First-principles data

## VTiCN (space group R3m), -2% uniaxial strain along [1-100]
PET-OMat-S (machine-learned potential) results
volume: 9.3 Å³/atom